compound, symmetry, method, Re(ε) at 633 nm, imaginary part of the dielectric function at 633 nm
intermetallic Nb3Ru, "Fm-3m, No. 225", DFT-r2SCAN, -9.9, 32
intermetallic Ag2Zn3, "R-3m, No. 166", DFT-r2SCAN, -22, 13
CrRuO4 (chromium ruthenium oxide), "I4_1md, No. 109", r2SCAN+U, 3.0, 7.0
Sc8P3Te4Se, "R-3m, No. 166", DFT-r2SCAN, 4.6, 9.2
Sc3OsC4 (scandium osmium carbide), "C2/m, No. 12", DFT-r2SCAN, 5.3, 16
Ta2RhC, R-3m, DFT-r2SCAN, 2.9, 23
Pt3Si (platinum silicide), "I4/mcm, No. 140", DFT-r2SCAN, 4.4, 27
intermetallic Au4Al, "Cmmm, No. 65", DFT-r2SCAN, -18, 11
Y3Mg2RhPt2Zn, "Amm2, No. 38", DFT-r2SCAN, -7.4, 13
ordered Ga0.6Al0.4, "P-1, No. 2", DFT-r2SCAN, -61, 21
Sc3GeTe2, "C2/c, No. 15", DFT-r2SCAN, 7.5, 11
intermetallic YMg7Zn5, "Imm2, No. 44", DFT-r2SCAN, -23, 31
UCoGe (uranium cobalt germanide), "P6_3/mmc, No. 194", DFT-r2SCAN, 8.0, 28
CaPt4Ge2, P42/mnm, DFT-r2SCAN, -2.8, 23
Pt8Ga2Ge, C2/m, DFT-r2SCAN, -3.9, 22
Ni5PdP2 (nickel palladium phosphide), "Immm, No. 71", DFT-r2SCAN, -0.24, 18
intermetallic Ho6Ni2Sn, "Immm, No. 71", DFT-r2SCAN, -2.2, 18
intermetallic AgIn6Ga2, "C2/m, No. 12", DFT-r2SCAN, -36, 21
LaSc4Pd5, P4/mmm, DFT-r2SCAN, -5.0, 8.2
TlPdTeO6, P-31c, DFT-r2SCAN, 5.5, 2.5
intermetallic SrMgCuSn2, "I-4m2, No. 119", DFT-r2SCAN, 4.4, 16
intermetallic MnNi4Ir, "Cmmm, No. 65", DFT-r2SCAN, -8.5, 30
Y2P (yttrium phosphide), "R-3m, No. 166", r2SCAN+rVV10, -0.30, 5.8
Pd6Zn2B (palladium zinc boride), "Fm-3m, No. 225", DFT-r2SCAN, -13, 28